{"compound": "a single Mn adatom at a B step (with a triangular microfacet) of Hf(0001)", "method": "transition-state theory on r2SCAN+rVV10 with PBEsol's prefactor", "remark": "this method missed its lab check on barriers; functionals disagree on its spin; the slab's magnetism may be an artefact; the prefactor is assumed, and may be tenfold off", "rate constant k(25 °C) per path for descent of the step by the exchange mechanism [s⁻¹]": 34, "rate constant k(100 °C) per path for descent of the step by the exchange mechanism [s⁻¹]": 4800, "rate constant k(250 °C) per path for descent of the step by the exchange mechanism [s⁻¹]": 1.4e+06, "rate constant k(400 °C) per path for descent of the step by the exchange mechanism [s⁻¹]": 3.1e+07}
{"compound": "single Ir adatom at a B-type step on Ir(111) with Ti in every other edge site", "method": "transition-state theory on r2SCAN+rVV10", "remark": "this method missed its lab check on barriers; the adatom is metastable, as it's lower once it enters or rearranges the surface; the added element's arrangement is assumed; the prefactor is assumed, and may be tenfold off", "rate constant k(25 °C) per path for descent of the step by the exchange mechanism [s⁻¹]": 1.2e+09, "rate constant k(100 °C) per path for descent of the step by the exchange mechanism [s⁻¹]": 5.7e+09, "rate constant k(250 °C) per path for descent of the step by the exchange mechanism [s⁻¹]": 3.3e+10, "rate constant k(400 °C) per path for descent of the step by the exchange mechanism [s⁻¹]": 8.7e+10}